DFT results

PBEsol predicts that a (110) slab of CuGaY2 (t ≈ 7 Å, outermost Ga atoms replaced with In) has a mean distance to the nearest neighbour of 2.932 Å, a height between the outermost atoms of 5.634 Å and a distance from a replaced site to the nearest atom of the rest of the film of 3.069 Å. PBEsol predicts that a neutral Mo vacancy (next to 12 Al) in Mo2CuAl9 in P312 (36-atom cell) has a density of states within about 0.4 eV of the Fermi level of 0.468 states/eV per atom. PBEsol predicts that the (110) surface of YAuAgAl in F-43m (7.1 Å film) has a density of states within about 0.2 eV of the Fermi level of 0.651 states/eV per atom. PBEsol predicts that a BaI4(100) slab in P-1 (t_film = 5.7 Å) has a surface energy of 0.14 J/m². HSE06 gives the point defect C_N (site 1 of 2) in AlN3Zr4 in P6_3/mmc (site fraction 1/18) a substitution energy of 1.30 eV. PBEsol gives a CFFrO3Pb(11-20) slab in P-6m2 (t_film = 10.8 Å) (remark: doubtful: the cells may differ in a second way, such as a distortion that only some of them made, so their differences needn't come from the stated change) a surface energy of 0.18 J/m². r2SCAN predicts that the neutral point defect V_S in Ag3FrS2 in P-3m1 (36-atom host supercell, chemical potentials taken from the elemental phases) has a formation energy of 2.35 eV. MACE-MPA-0 (machine-learned potential) gives Pt4Ni3Pd3Cu2 in I4/mmm a volume of 13.9 Å³ per atom. WC gives ordered ScTiSi0.75Ge0.25 in I4mm (remark: doubtful: it includes the strain energy of another functional's geometry) an energy of mixing from ScTiSi and ScTiGe in the P4/nmm structure of -0.231 meV/atom. PET-MAD-S 1.6 (machine-learned potential) predicts that the neutral point defect Ti_Ta (next to 5 Si, 4 Ta and 6 Ti) in Si6Ta5Ti5 in Amm2 (32-atom host supercell, chemical potentials taken from the elemental phases) has a formation energy of -0.29 eV. r2SCAN predicts that Cu5Ge in R32 has a lattice constant a of 4.460 Å and a lattice constant c of 12.58 Å. vdW-DF2 predicts that a BaSiTe3(010) slab in P-1 (t_film = 7.7 Å) has an electron affinity of 4.11 eV. PBEsol gives an ordered Zr0.5Ti0.5Fe(110) slab in P4/mmm (t_film = 10.7 Å) a surface energy of 2.34 J/m². PBEsol gives a neutral Ga vacancy in Sc8AgGa2 in C2/m (33-atom cell) a density of states within about 0.4 eV of the Fermi level of 1.301 states/eV per atom. HISS gives a CsF6I(11-20) slab in R-3 (t_film = 16.2 Å) (remark: doubtful: it includes the strain energy of another functional's geometry) a surface energy of -0.27 J/m². PET-OMat-S (machine-learned potential) predicts that an ordered ScTe0.5Se0.5(11-20) slab in P-6m2 (t_film = 3.9 Å) has a surface energy of 0.41 J/m². SevenNet-0 (machine-learned potential) gives ordered HfTa3Si1.5Ge0.5 in C2 a transverse speed of sound in a polycrystal of 1.978 km/s and an elastic Debye temperature of 258.3 K. HSE12 predicts that an ordered SnS0.2Se0.8(100) slab in C2/m (t_film = 12.1 Å) (remark: doubtful: the cells may differ in a second way, such as a distortion that only some of them made, so their differences needn't come from the stated change) has a calculated band gap of 1.31 eV. HSE06 predicts that a MoNi4(101) slab in I4/m (t_film = 6.0 Å) (remark: doubtful: it includes the strain energy of another functional's geometry) has a surface energy of 2.93 J/m². PBEsol predicts that Mo9Nb2Ta in Immm has a bulk modulus of 260 GPa. HSE12s+SOC gives an Al5LaNi2(010) slab in Immm (t_film = 14.0 Å) a work function of 4.04 eV. r2SCAN+SOC predicts that Ag3Al2La in P6/mmm has a density of states within about 0.4 eV of the Fermi level of 0.531 states/eV per atom. r2SCAN+D3(BJ)-ATM gives the point defect Sn_Bi in AsAu2BiCs4 in Amm2 (site fraction 1/4) (remark: doubtful: it includes the strain energy of another functional's geometry) a substitution energy of 0.83 eV. r2SCAN+SOC gives a Mo3Ti2(11-20) slab in R-3m (t_film = 6.6 Å) a surface energy of 2.57 J/m². r2SCAN gives an ordered Nb2CSi0.5Ge0.5(11-20) slab in P-6m2 (t_film = 8.0 Å) a work function of 3.97 eV. r2SCAN predicts that the point defect Cd_Zn (4-fold site) in HfO4Zn2 in Imma (site fraction 1/8) has a substitution energy of 0.79 eV. r2SCAN predicts that the point defect Mo_Ir in A15 IrTi3 (site fraction 1/8) has a density of states within about 0.4 eV of the Fermi level of 1.285 states/eV per atom. r2SCAN gives the point defect Sc_Y in a sheet of CI2Y2 (site fraction 1/14) a lattice constant a of 3.863 Å, a height between the outermost atoms of 6.968 Å, a mean distance from the doped site to its 3 nearest neighbours of 2.462 Å and a change in area per atom of -0.714 %. LDA+U predicts that TiWO3 in C2/m has a density of states within about 0.2 eV of the Fermi level of 0.559 states/eV per atom. HISS gives an AgCu6(100) slab in Immm (t_film = 6.6 Å) a calculated band gap of 0.00 eV. HSE06 predicts that PdCu5 in Cmmm has a calculated band gap of 0.00 eV. LDA gives Br6MnSnTl2 in R-3 (remark: doubtful: it includes the strain energy of another functional's geometry) a formation energy of -0.91 eV per atom.